At the WC level, an In atom occupying a Pd lattice site (site 4 of 4) in Pd₉CuBi₂ [P4/mmm] (on 1 of 18 sublattice sites) shows a density of states within about 0.4 eV of the Fermi level of 0.433 states/eV per atom.

At the PBEsol level, NiCu₅Al₂ [P4/mmm] shows a density of states within about 0.4 eV of the Fermi level of 0.375 states/eV per atom.

According to PBEsol, Sr₃Au₆Zn₃AlGa₂ [F222] has a density of states within about 0.4 eV of the Fermi level of 0.456 states/eV per atom and an energy of mixing from SrAu2ZnGa and SrAu2ZnAl in the I-4m2 structure of -0.916 meV/atom.

According to PBEsol, Nb₃Se₄ [P6₃/m] has a density of states within about 0.4 eV of the Fermi level of 0.421 states/eV per atom.

According to rev-vdW-DF2, ordered AlAs₀.₅Sb₀.₅ [Cm] has a density of states within about 0.4 eV of the Fermi level of 0.327 states/eV per atom.

According to HSEsol, Sc₄IrNiCu₂ [R3̄m] has a density of states within about 0.4 eV of the Fermi level of 0.516 states/eV per atom.

At the HSE06 level, Zr₂RuPd [P4/mmm] shows a density of states within about 0.4 eV of the Fermi level of 0.654 states/eV per atom.

At the r2SCAN+SOC level, a Lu atom occupying a Ti lattice site in TiCoSi [P31m] (on 1 of 9 sublattice sites) shows a density of states within about 0.4 eV of the Fermi level of 0.623 states/eV per atom.